Computed values

* Cu2O(100) with 5.6 bridging OH per nm² (a model of copper's native oxide), reaction O-H* + MoCl5 → O-MoCl4* + HCl at a full inhibitor layer of butylphosphonic acid (bound by BuPO3H2 + OH* → PC4H10O3* + H2O; 5.6 per nm²), less one molecule per cell,, 1.43 nm² cell, gas at 10 Pa: transition-state theory on optB88-vdW//r²SCAN+rVV10 (remark: not checked against measurements; a higher saddle may lie on the way; a surface atom is drawn up, over an unknown barrier; an unconfirmed saddle; the reference layer relaxed to a lower form; with estimated vibrations) log10 of the reaction probability per collision (400 °C) -7.2
* bare Mo(110), reaction MoF6 → MoF4* + F* + F*, 1.12 nm² cell, gas at 10 Pa: transition-state theory on rev-vdW-DF2//r²SCAN+rVV10 (remark: this method missed its lab check on sticking probabilities; an upper limit; no saddle was found) log10 of the reaction probability per collision (250 °C) 0.0